- GaCu4Ge in Imma, no. 74, point defect Pt_Cu (next to 7 Cu, 4 Ga and 1 Ge), x_Pt = 12.5%: BEEF-vdW density of states within about 0.4 eV of the Fermi level 0.274 states/eV per atom
- A15 PtMo3 in Pm-3n, no. 223, point defect As_Pt, x_As = 25%: PBEsol density of states within about 0.4 eV of the Fermi level 0.786 states/eV per atom
- CdAg11Al20 in I-4m2: r2SCAN density of states within about 0.4 eV of the Fermi level 0.351 states/eV per atom
- 2H-NbSe2 in P63/mmc, I substituting for Se, 1 in 16: HSE06+D3(BJ) (remark: doubtful: the cells may differ in a second way, such as a distortion that only some of them made, so their differences needn't come from the stated change) density of states within about 0.4 eV of the Fermi level 0.412 states/eV per atom